Calculations on the elementary step RhCl(PF3)2* → RhCl(PF3)* + PF3* over Rh(111) in the presence of 3.8 preadsorbed NH species per nm² (slab area 1.57 × 10⁻¹⁴ cm² per cell) with harmonic transition-state theory on r²SCAN+rVV10//rev-vdW-DF2 (remark: the same calculation in rev-vdW-DF2 missed its lab check on clean surfaces' barriers; the slab's lower magnetic state isn't used; may be too fast, as any rise to the separated fragments isn't counted) yield a log10 of the reaction probability per collision from the gas (300 °C, if the layer doesn't block it) of 0.0.
With harmonic transition-state theory on r²SCAN+rVV10//rev-vdW-DF2, we obtain for the elementary step *O2 → 2 *O on Ru(0001) in the presence of 1.9 adsorbed EtCp per nm² (slab area 1.59 × 10⁻¹⁴ cm² per cell) (remark: the same calculation in rev-vdW-DF2 missed its lab check on clean surfaces' barriers; any barrier to entering the layer is left out; no saddle, as the path falls straight to the products) a log10 of the reaction probability per collision from the gas (300 °C, if the layer doesn't block it) of 0.0.
Calculations on the reaction N2H4* → 2 NH2* on Mo(110) precovered with 1.1 PhEt per nm² (1.75 nm² cell, PhEt: ethylbenzene) with harmonic transition-state theory on optB88-vdW//rev-vdW-DF2 (remark: the same calculation in rev-vdW-DF2 missed its lab check on clean surfaces' barriers; any barrier to entering the layer is left out) yield a log10 of the reaction probability per collision from the gas (300 °C, if the layer doesn't block it) of 0.0.
With harmonic transition-state theory on RPBE//rev-vdW-DF2, we obtain for the splitting of surface-bound NH3 into surface-bound NH2 and H on the iridium (111) surface already carrying 1.9 ethylcyclopentadienyl ligands per square nanometer (slab area 1.61 × 10⁻¹⁴ cm² per cell) (remark: any barrier to entering the layer is left out) a log10 of the reaction probability per collision from the gas (300 °C, if the layer doesn't block it) of -12.7.